Simulation summary

transition-state theory on r2SCAN+rVV10 gives the reaction Si-CH3 + HCl → Si-Cl + CH4 of one molecule with one Si-CH3 bond in organosilicate glass (SiCOH) with two methyl groups to three Si (modelled as Si27C18O45H54) (at one 1.84 Å bond picked for a low transition state, with the attacked Si bonded to 3 O and 1 C, and the leaving C to 3 H and 1 Si at angles of 109°, 112° and 112° to the bond) (remark: not checked against measurements; the glass is a bond-switching model; no tunnelling or back reaction) a log10 of the prefactor in s⁻¹ (including the zero-point term, 25 °C) of 12.3, a log10 of the rate constant in s⁻¹ (once the molecule is beside the bond, 400 °C) of 0.3, a log10 of the rate per bond in s⁻¹ (in equilibrium with the gas at 1 bar, 400 °C) of -4.4, a log10 of the prefactor in s⁻¹ (including the zero-point term, 400 °C) of 12.5, a log10 of the rate constant in s⁻¹ (once the molecule is beside the bond, 900 °C) of 5.5 and a log10 of the rate per bond in s⁻¹ (in equilibrium with the gas at 1 bar, 900 °C) of 0.0.